First-principles data

TiS2, As substituting for S in a sheet, 1 in 24 by GGA-PBE → calculated energy gap between occupied and unoccupied states 0.000 eV
In₄Ga₃As₇ (P1, triclinic), neutral In on the Ga site (site 2 of 2), calculated in a cell of 28 atoms by AM05 → calculated energy gap between occupied and unoccupied states 0.026 eV
Cd₃S₂Se (P3m1, trigonal), neutral Cd self-interstitial, calculated in a cell of 24 atoms by GGA-PBEsol → calculated energy gap between occupied and unoccupied states 0.000 eV
Si₈Ge₇Sn (Cm, monoclinic) by DFT-LDA → calculated energy gap between occupied and unoccupied states 0.088 eV
As₂SbTe₃ (P3m1, trigonal), substitutional I on the Te site (site 6 of 6), 1 in every 18 substituted by GGA-PBE → calculated energy gap between occupied and unoccupied states 0.000 eV
Mo₂S₂SeTe (P3m1, trigonal), neutral Mo-site vacancy (next to 3 S and 3 Se), calculated in a cell of 24 atoms by DFT-LDA → calculated energy gap between occupied and unoccupied states 0.000 eV
Sn₂S₃Se (Ima2, orthorhombic), substitutional Sb on the Sn site (next to 5 S and 1 Se), 1 in every 8 substituted by WC → calculated energy gap between occupied and unoccupied states 0.000 eV
hafnium tritelluride, neutral Hf-site vacancy in a sheet, calculated in a cell of 32 atoms by GGA-PBEsol → calculated energy gap between occupied and unoccupied states 0.000 eV
GeBiSb₃Se₇ (P3m1, trigonal) by DFT-LDA → calculated energy gap between occupied and unoccupied states 0.160 eV
AuCrV₂O₇ (C2, monoclinic), neutral Cr self-interstitial, calculated in a cell of 33 atoms by GGA-PBEsol → calculated energy gap between occupied and unoccupied states 0.000 eV, calculated maximum gap around the Fermi energy 0.207 eV
SiSn (Pmma, orthorhombic) by GGA-PBEsol → calculated energy gap between occupied and unoccupied states 0.000 eV
2H-molybdenum(IV) selenide, substitutional Sb on the Mo site, doped at 1 in 8, biaxially strained by +3% in the (0001) plane by B3LYP (remark: doubtful: the step to a band edge, which was taken from another method's bands, may not hold here) → calculated energy gap between occupied and unoccupied states 0.000 eV
InAlN₂ (P3m1, trigonal), substitutional Si on the N site (next to 3 Al and 1 In), ε_biaxial = +1.6%, strain plane (0001) in the ordered-cell basis, Si doping level 25% by r2SCAN meta-GGA → calculated energy gap between occupied and unoccupied states 0.000 eV
HfZrS2Se2 (P3m1), Br substituting for S (next to 3 Hf), under +2.4% of biaxial strain in the (0001) plane, 1 in 8 by PBE+D3(BJ) → calculated energy gap between occupied and unoccupied states 0.000 eV
HfZrTi₂O₈ (Cmm2, orthorhombic), substitutional P on the O site (site 2 of 4), 12.5% P substitution by r2SCAN meta-GGA → calculated energy gap between occupied and unoccupied states 0.343 eV
Cd₂HgZnTe₄ (P3m1, trigonal), neutral Hg on the Zn site, calculated in a cell of 32 atoms by GGA-PBEsol → calculated energy gap between occupied and unoccupied states 0.144 eV
Si2SnGe (P-4m2), Bi substituting for Ge, 1 in 8 by r2SCAN meta-GGA → calculated energy gap between occupied and unoccupied states 0.000 eV
wurtzite CdO (P63mc) by PBEsol+D3(BJ) → calculated energy gap between occupied and unoccupied states 0.000 eV
In₃As₂Sb (I4̄m2, tetragonal), neutral As self-interstitial, calculated in a cell of 30 atoms by GGA-PBEsol → calculated energy gap between occupied and unoccupied states 0.000 eV
SiGe (P3̄m1, trigonal), -1.2% biaxial strain in the (0001) plane by DFT-LDA → calculated energy gap between occupied and unoccupied states 0.143 eV
TiSnS3Se (P3m1), Nb substituting for Sn, 1 in 4 by PBE+D3(BJ) → calculated energy gap between occupied and unoccupied states 0.000 eV
Ga2AlAs3 (P1), neutral As-on-Al antisite (site 2 of 2), 24-atom cell by GGA-PBE → calculated energy gap between occupied and unoccupied states 0.000 eV
SrInSn (P6₃/mmc, hexagonal) by revTPSS → calculated energy gap between occupied and unoccupied states 0.000 eV
In₃Ga₅N₈ (P3m1, trigonal), substitutional Zn on the In site (site 2 of 3), 16.7% Zn substitution by GGA-PBE → calculated energy gap between occupied and unoccupied states 0.000 eV
MoSeTe (P6̄m2, hexagonal), neutral Mo self-interstitial, calculated in a cell of 24 atoms by GGA-PBEsol → calculated energy gap between occupied and unoccupied states 0.000 eV
C, B substituting for C in a sheet, 1 in 32 by HSE06 hybrid DFT → calculated energy gap between occupied and unoccupied states 0.000 eV
KInTe₂ (I4/mcm, tetragonal), substitutional Ti on the In site, 1 in every 8 substituted by HSE06 hybrid DFT → calculated energy gap between occupied and unoccupied states 1.538 eV, total spin moment ms of the cell 1 μ_B, maximum spin magnetic moment on a single atom 0.879 μ_B
InGaO₃ (R3c, rhombohedral), substitutional Zn on the Ga site, 12.5% Zn substitution by PBE0+D3(BJ) → calculated energy gap between occupied and unoccupied states 0.000 eV, total spin moment ms of the cell 1 μ_B, maximum spin magnetic moment on a single atom 0.118 μ_B
D019 Ti3Ga (P63/mmc), W substituting for Ti, 1 in 18 by GGA-PBE → calculated energy gap between occupied and unoccupied states 0.000 eV
InGa3Te4 (P3m1), Cl substituting for Te (site 4 of 4), under +2% of biaxial strain in the (0001) plane, 25% Cl by HSE03 (remark: doubtful: the step to a band edge, which was taken from another method's bands, may not hold here) → calculated energy gap between occupied and unoccupied states 0.000 eV
In₂GaPAs₂ (P4̄m2, tetragonal), neutral interstitial O atom, calculated in a cell of 24 atoms by DFT-LDA → calculated energy gap between occupied and unoccupied states 0.083 eV
Cu2SnS3 (Cc) by r2SCAN meta-GGA (remark: doubtful: the k-points may have missed a band edge, or a crossing of bands) → calculated energy gap between occupied and unoccupied states 0.070 eV